{"compound": "Au2AgPd7Sn2", "space_group": "Cm", "method": "PBEsol", "near-Fermi-level density of states (DOS, window half-width ≈ 0.4 eV) [states/eV per atom]": 0.451}
{"compound": "TiV2N", "space_group": "P4/nmm, no. 129", "system": "using the ZrV2N cell parameters", "method": "PBEsol", "elastic stiffness c33 [GPa]": 297.6, "elastic stiffness c44 [GPa]": 35.92, "Hill-averaged Poisson ratio": 0.312, "polycrystalline longitudinal sound velocity [km/s]": 6.311, "transverse elastic wave velocity in the polycrystal [km/s]": 3.301, "θ_D from the mean sound velocity [K]": 470.7}
{"compound": "ordered Hf0.125Zr0.875", "space_group": "Immm, no. 71", "method": "WC", "near-Fermi-level density of states (DOS, window half-width ≈ 0.2 eV) [states/eV per atom]": 1.097}
{"compound": "ordered AlAs0.8Sb0.2", "space_group": "Imm2, no. 44", "method": "PET-MAD-S 1.6 (machine-learned potential)", "remark": "without LO-TO splitting", "ω_max(Γ) [1/cm]": 369}
{"compound": "Ti2PSb", "space_group": "P63/mmc", "system": "+1% uniaxial strain along [11-20]", "method": "PBEsol", "volume [Å³ per atom]": 17.5}
{"compound": "Ti4Fe2IrRh", "space_group": "P4/mmm, no. 123", "method": "PBEsol", "ΔH_f [eV atom⁻¹]": -0.63}
{"compound": "Sr3Ru2O7", "space_group": "I4/mmm", "system": "-1% biaxial strain in the (110) plane", "method": "r2SCAN+D3(BJ)", "magnetization M [μ_B/atom]": 0.34}
{"compound": "ordered Cd0.5Mg0.5Se0.5Te0.5", "space_group": "Pmn21, no. 31", "method": "PET-OMat-S (machine-learned potential)", "compression modulus [GPa]": 39}
{"compound": "C5H8F4N2O", "space_group": "C2/c", "system": "+0.75% biaxial strain in the (001) plane", "method": "rVV10", "remark": "doubtful", "hole effective mass (harmonic mean over directions) [m₀]": 9.248}
{"compound": "Rb2SrSn2Se4", "space_group": "C2/m, no. 12", "system": "using the Rb2SrSn2S4 cell parameters", "method": "vdW-DF-C09", "calculated minimum direct band gap [eV]": 0.828}
{"compound": "Sc3Ni2Al", "space_group": "P4/mmm", "method": "PBEsol", "near-Fermi-level density of states (DOS, window half-width ≈ 0.2 eV) [states/eV per atom]": 0.676}
{"compound": "CF5NS2", "space_group": "P-1, no. 2", "system": "biaxially strained by -1% in the (100) plane", "method": "LDA", "m_e* [m₀]": 5.06}
{"compound": "Sr3Ga3Si2SbO14", "space_group": "P321, no. 150", "method": "G0W0+BSE", "E_b^exc of the direct-exciton ground state [eV]": 1.015, "lowest dipole-allowed exciton energy [eV]": 5.294, "lowest photon energy hν with α ≥ 10 μm⁻¹ [eV]": 5.272, "reflectivity at 589 nm [%]": 7.587, "refractive index at 589 nm": 1.760}
{"compound": "TiCr2", "space_group": "Fd-3m", "system": "-1.2% uniaxial strain along [111]", "method": "r²SCAN", "remark": "doubtful: the k-mesh, or the interpolation on it, may be too coarse", "near-Fermi-level density of states (DOS, window half-width ≈ 0.2 eV) [states/eV per atom]": 0.496}
{"compound": "TiSiO4 (titanium orthosilicate)", "space_group": "F-43m, no. 216", "method": "LDA", "m_e* [m₀]": 3.44}
{"compound": "SbSeBr (antimony selenobromide)", "space_group": "P3m1, no. 156", "method": "TM", "lowest photon energy hν with α ≥ 10 μm⁻¹ [eV]": 1.952, "reflectivity at 589 nm [%]": 36.92, "refractive index at 589 nm": 4.006, "absorption index k at 589 nm": 0.584, "refractive index at 193 nm": 0.879, "absorption index k at 193 nm": 1.918}
{"compound": "SbNSe", "space_group": "P21/c, no. 14", "method": "rev-vdW-DF2", "calculated minimum direct band gap [eV]": 1.107}
{"compound": "Pt2MoTeSe5", "space_group": "Cm, no. 8", "method": "MACE-MPA-0 (machine-learned potential)", "remark": "doubtful: it relaxed to a cell whose proportions differ from the given one's by over 8%", "volume [Å³ per atom]": 24.6}
{"compound": "Mo6PtNi2", "space_group": "P-3m1, no. 164", "method": "PET-OMat-S (machine-learned potential)", "remark": "without LO-TO splitting", "ω_max(Γ) [1/cm]": 242}
{"compound": "C6H8P2", "space_group": "P21/c, no. 14", "method": "HSE06+D3", "volume [Å³ per atom]": 10.4}
{"compound": "Sb4Te3", "space_group": "R-3m, no. 166", "system": "+2.4% [0001] uniaxial strain", "method": "r2SCAN+rVV10", "calculated band gap [eV]": 0.00}
{"compound": "Y2PbSi", "space_group": "Amm2, no. 38", "method": "MACE-MPA-0 (machine-learned potential)", "lowest zone-center optical phonon frequency (negative if imaginary) [1/cm]": 72.84}
{"compound": "Mg2NiGaO6", "space_group": "R3, no. 146", "system": "biaxially strained by -0.5% in the (0001) plane", "method": "GAM", "near-Fermi-level density of states (DOS, window half-width ≈ 0.2 eV) [states/eV per atom]": 0.552, "spin polarization near the Fermi level [%]": -87.22, "highest spin moment of any atom [μB]": 0.202}
{"compound": "SnPbTi2O6", "space_group": "Amm2", "method": "PBEsol", "remark": "without LO-TO splitting", "ω_max(Γ) [1/cm]": 692}
{"compound": "ordered Mo0.75W0.25O3", "space_group": "Cm, no. 8", "method": "rev-vdW-DF2", "ΔH_f [eV atom⁻¹]": -2.11}
{"compound": "Cs2CuAuCl2Br4", "space_group": "I4/mmm, no. 139", "system": "-3% [100] uniaxial strain", "method": "TASK", "calculated minimum direct band gap [eV]": 0.665}
{"compound": "HfTa4C3N", "space_group": "Cm, no. 8", "system": "+0.5% [100] uniaxial strain", "method": "PBEsol", "volume [Å³ per atom]": 12.1}
{"compound": "Hf3NbSe8", "space_group": "P-6m2, no. 187", "method": "r²SCAN", "remark": "doubtful: it includes the strain energy of another functional's geometry", "ΔH_f [eV atom⁻¹]": -1.25}
{"compound": "MnPdGa2", "space_group": "P4/mmm, no. 123", "method": "WC", "remark": "not the ground state", "magnetization M [μ_B/atom]": 0.52}
{"compound": "ordered Hf0.25Zr0.25Ti0.5SSe", "space_group": "C2/m, no. 12", "system": "pressure: 3 GPa", "method": "r2SCAN+D3(BJ)", "volume [Å³ per atom]": 20.7}
{"compound": "Cs2AgCuBr6", "space_group": "I4/mmm, no. 139", "system": "biaxially strained by +3% in the (001) plane", "method": "WC", "calculated minimum direct band gap [eV]": 0.235}
{"compound": "ordered Hf0.8Ti0.2S0.2Se1.8", "space_group": "P3m1, no. 156", "method": "r2SCAN+rVV10", "elastic stiffness c33 [GPa]": 37.56, "elastic stiffness c44 [GPa]": 11.45, "Hill-averaged Poisson ratio": 0.215}